DFT results

We ran GGA-PBE on NbP (niobium phosphide) (space group I41md) and found that its frequency of the lowest Γ-point optical mode (negative values denote imaginary frequencies) is 181.1 cm-1.
When ZrTiGe2 (space group P4/mmm) is calculated with DFT-LDA (remark: without LO-TO splitting), the ω_max(Γ) is 288 cm-1.
We ran PET-OMAD-S (machine-learned potential) on ordered HgSe0.2Te0.8 (space group I4/mmm) and found that its mean atomic volume is 26.3 Å^3/atom.
When InGaP2 (space group P4/mmm) is calculated with PW91, the mean atomic volume is 20.8 Å^3/atom.
When Sr2ScFeO5 (space group Ima2) is calculated with PBE+U, the mean atomic volume is 14.7 Å^3/atom.
We ran MACE-MPA-0 (machine-learned potential) on C16 Zr2Ni (+0.8% biaxial strain in the (001) plane) and found that its E_strain is 1.385 meV per atom and its mean biaxial stress (tension positive) is 1.481 GPa.
When NbZr3O8 (space group I4/mmm) is calculated with MACE-MPA-0 (machine-learned potential), the frequency of the lowest Γ-point optical mode (negative values denote imaginary frequencies) is -208.1 cm-1.
We ran MACE-MPA-0 (machine-learned potential) on Sr2HfRuO6 (space group P4/mcc) (-1.2% biaxial strain in the (001) plane) and found that its E_strain is 3.147 meV per atom and its mean biaxial stress (tension positive) is -3.185 GPa.
When SrZrPd4Ga4 (space group P4mm) is calculated with rev-vdW-DF2, the density of states N(E) averaged over approximately E_F ± 0.2 eV is 0.574 states/eV per atom.
We ran GFN1-xTB (tight binding) on 3R-niobium diselenide (-1.5% biaxial strain in the (0001) plane) and found that its density of states N(E) averaged over approximately E_F ± 0.2 eV is 1.438 states/eV per atom, its average v_F is 1.325 10⁵ m/s, its E_strain is 2.210 meV per atom and its mean biaxial stress (tension positive) is -1.585 GPa.
When NbMo3S8 (space group P-6m2) (+0.75% uniaxial strain along [0001]) is calculated with GFN1-xTB (tight binding) (remark: doubtful: it relaxed to a cell whose proportions differ from the given one's by over 8%), the mean atomic volume is 17.5 Å^3/atom.
We ran r2SCAN meta-GGA on WSiGe (space group P3212) (-1.5% uniaxial strain along [0001]) and found that its average lateral strain is 0.480 %.
When Si4Ge3C (space group P-43m) (+2% biaxial strain in the (111) plane) is calculated with GGA-PBEsol, the mean atomic volume is 18.5 Å^3/atom.
We ran PET-OMAD-S (machine-learned potential) on ordered InP0.25As0.75 (space group Pm) and found that its Debye temperature from elastic constants is 240.0 K.
When FeSi-type ruthenium monosilicide (space group P213) (-2.25% biaxial strain in the (001) plane) is calculated with MACE-MPA-0 (machine-learned potential), the E_strain is 14.11 meV per atom and the mean biaxial stress (tension positive) is -7.966 GPa.
We ran GGA-PBEsol on Ga5AlP3As3 (space group Pmm2) and found that its distance from gallium to the furthest atom in its first coordination sphere is 2.436 Å.